dried non-crystalline SiO2 featuring exposed, strained Si sites and free OH groups at an areal density of 1.4 nm⁻², reaction [C6H5N]H* + HfCl4 → [C6H5N]HfCl3* + HCl at a full inhibitor layer of aniline (bound by aniline → C6H6N* + H*; 1.4 per nm²), cell footprint 1.45 nm², gas pressure set to 10 Pa / transition-state theory on ωB97M-V//r²SCAN+rVV10 (remark: not checked against measurements; from a constrained structure, not a true saddle; one patch of a glass that a learned potential made; the slab has a lower form; with estimated vibrations) / log10(net TOF / s⁻¹) at 150 °C, without competing reactions -8.2 / log10(net TOF / s⁻¹) at 250 °C, without competing reactions -5.0 / log10(net TOF / s⁻¹) at 350 °C, without competing reactions -4.3
a-InGaZnO4, O atom (bonded to 1 In and 2 Ga at 1.83 to 2.13 Å), no defects, quench #7 / LAK on r²SCAN geometries (remark: such values missed their lab check; a learned potential made the glass) / NQCC C_Q for ¹⁷O 4.80 MHz